Computed values

Formula  Case  Method  Remark  Result
gas-phase reaction Ru(EtCp)2 + C6H5OH → Ru(OC6H5)(EtCp) + EtCpH  second reactant: a molecular model of a phenolic hydroxyl; surface modeled: an oxidised carbon mask, or a resist; EtCpH: 1-ethylcyclopentadiene  PBE0-D3(BJ)//ωB97X-D3(BJ)  not checked against measurements; the new group bends back onto the metal, which a surface may not allow  ΔH<sub>r</sub>(T = 298 K) 224.8 kJ/mol
gas-phase oxidative addition of HI to Rh(acac) to give RhH(acac)I  acac: acetylacetonate  CCSD(T)//ωB97X-D3(BJ)  the same calculation in ωB97M-V missed its lab check on transition metals' reaction enthalpies; a ground state's spin is unsure  ΔH<sub>r</sub>(T = 298 K) -210.4 kJ/mol
gas-phase reaction NH2CH2CH2NH2 → CH2CH2NH2 + NH2  -  r2SCAN+rVV10//PBE0-D3(BJ)  not checked against measurements  ΔH<sub>r</sub>(T = 298 K) 330.0 kJ/mol
the gas-phase reaction GeH3(SMe) → GeH2 + MeSH  -  PBE0-D3(BJ)  not checked against measurements  298 K reaction enthalpy 197.9 kJ/mol; entropy of reaction at 298 K and 1 bar 150 J/(mol K)
the gas-phase reaction SiCl3OC(CH3)(CHC(CH3)(O)) → SiCl3OC(CH3)(CHC(CH2)(O)) + H  -  optB88-vdW//PBE0-D3(BJ)  not checked against measurements  ΔH<sub>r</sub>(T = 298 K) 368.8 kJ/mol
the gas-phase silylation Al(CH3)3 + Si2H6 → Al(SiH3)(CH3)2 + SiH3CH3  -  PW6B95-D3(BJ)//ωB97X-D3(BJ)  not checked against measurements  ΔH<sub>r</sub>(T = 298 K) -0.1 kJ/mol
homogeneous gas reaction WCl<sub>5</sub> + SiH<sub>3</sub> → WCl<sub>4</sub> + SiH<sub>3</sub>Cl (abstraction route)  -  CCSD(T)//ωB97X-D3(BJ)  the same calculation in ωB97M-V missed its lab check on transition metals' reaction enthalpies; strong spin-orbit coupling is left out  ΔH<sub>r</sub>(T = 298 K) -193.5 kJ/mol
exchange reaction NbF<sub>5</sub>(g) + SiCl<sub>4</sub>(g) → NbClF<sub>4</sub>(g) + SiCl<sub>3</sub>F(g)  -  CCSD(T)//ωB97X-D3(BJ)  not checked against measurements  ΔH<sub>r</sub>(T = 298 K) -28.4 kJ/mol
gas-phase reaction BH2F → BF + H2  -  CCSD(T)//PBE0-D3(BJ)  not checked against measurements  ΔH<sub>r</sub>(T = 298 K) 197.3 kJ/mol
gas-phase reaction Zr(OMe)4 + NH3 → Zr(NH2)(OMe)3 + MeOH  -  PBE0-D3(BJ)  not checked against measurements  298 K reaction enthalpy 75.8 kJ/mol; entropy of reaction at 298 K and 1 bar 34 J/(mol K)
gas-phase reaction CHCCHCCHCHO → CHCCCCHCHO + H  -  CCSD(T)//PBE0-D3(BJ)  not checked against measurements  ΔH<sub>r</sub>(T = 298 K) 340.9 kJ/mol
the gas-phase ligand exchange Al(CH3CH(CH3)O)(CH3)2 + Si2H6 → AlH(CH3CH(CH3)O)(CH3) + CH3SiH2SiH3  -  ωB97M-V//ωB97X-D3(BJ)  not checked against measurements  ΔH<sub>r</sub>(T = 298 K) 5.5 kJ/mol; Gibbs free energy of reaction at 100 °C and 1 bar 5.7 kJ/mol; Gibbs free energy of reaction at 200 °C and 1 bar 5.5 kJ/mol; Gibbs free energy of reaction at 300 °C and 1 bar 5.3 kJ/mol; Gibbs free energy of reaction at 400 °C and 1 bar 5.1 kJ/mol